Within TASK, an O vacancy with added N near the interface of amorphous HfO2 on amorphous SiO2 (2.0 Å into the amorphous HfO2 from interface 1) (remark: one site in one model; the glass itself may hold the carrier; the passivant doesn't stay bonded at the defect; the defect moves or rebonds away from this site; a nearby site is lower; a lower state of another sort isn't counted; includes a wider rearrangement of the stack; an unsure charge correction; the same calculation in HSE06 missed its lab check) is found to have a (+5/+4) charge transition level above the a-HfO2 VBM of 0.06 eV.